{"compound": "InGaZnO4 in the amorphous state", "system": "O atom (bonded to 2 In and 2 Zn; to 2 In and 1 Zn without the defect; 3.14 Å from the defect) at an O vacancy holding one H (charge +1; as H on metal; the missing O was bonded to 1 In, 1 Ga and 1 Zn; nearest metals In at 1.9 Å, Ga at 2.3 Å, Zn at 2.4 Å, In at 2.8 Å and In at 3.4 Å)", "method": "r²SCAN", "remark": "such values missed their lab check; a learned potential made the glass", "¹⁷O quadrupolar coupling constant C_Q [MHz]": 2.05, "ηQ": 0.17}